rSCAN run on As₂Ga₂InP (space group #44), -3% biaxial (001) strain at constant perpendicular cell length finished: mean electron mass = 0.09 electron masses
LDA run on AsGaInSb (space group #160), (0001) plane strained biaxially by +1% finished: volume = 28 Å³ per atom
LDA run on Hg₅S₄Te (space group #119) finished: volume = 26 Å³ per atom
PBEsol run on Ge₂NbSi₂Ti (space group #5) finished: lattice constant a = 4.878 Å, lattice constant b = 8.428 Å, lattice constant c = 4.986 Å, density = 6.355 g/cm³, mean distance to the nearest neighbour = 2.578 Å, β of the conventional cell = 119.3 °